Calculated properties

## GaZn2AgBa (Imm2)
GGA-PBEsol results
lowest optical phonon at the zone centre (negative if imaginary): 36.23 cm⁻¹

## ordered Ga0.75Al0.25Sb0.25P0.75 (Pm), on the lattice of Ga3AlSbAs3
r²SCAN results
lowest optical phonon at the zone centre (negative if imaginary): 61.08 cm⁻¹

## RhMnTiGe (F-43m), -0.8% biaxial strain in the (001) plane
MACE-MPA-0 (machine-learned potential) results
lowest optical phonon at the zone centre (negative if imaginary): 186.9 cm⁻¹

## Bi2AuGa (R3m)
GGA-PBEsol results
lowest optical phonon at the zone centre (negative if imaginary): 22.58 cm⁻¹

## HfZrCSe (R3m)
SevenNet-0 (machine-learned potential) results
lowest optical phonon at the zone centre (negative if imaginary): 101.8 cm⁻¹

## HgZnCdSe3 (Cc), -2% uniaxial strain along [010]
HSE06 results
lowest optical phonon at the zone centre (negative if imaginary): 29.83 cm⁻¹

## ordered K0.5Na0.5PbBr3 (R3), +2.4% uniaxial strain along [1-100]
r²SCAN results
lowest optical phonon at the zone centre (negative if imaginary): 39.40 cm⁻¹
mean electronic relative permittivity: 3.794
long-wavelength refractive index (mean over directions): 1.948

## FeMn5 (P-62m), +3.38% shear strain between [11-20] and [1-100]
MEAM (force field) results
lowest optical phonon at the zone centre (negative if imaginary): 110.1 cm⁻¹